With r²SCAN, we obtain for CaPtIn<sub>5</sub> (P4/mmm) a density of 8.08 g/cm³, an energy above competing phases of 16 meV/atom, a cohesive energy of 3.32 eV/atom and a states at Fermi level of 0.33 per eV per atom.

With HSE, we obtain for Sr2TiSi2O8 (P4bm) a calculated band gap of 6.08 eV.